Computed values

PBEsol gives neutral N in an interstitial position (N_i) in VNi6In (space group P4/mmm) (32-atom supercell) a density of states within about 0.4 eV of the Fermi level of 0.721 states/eV per atom.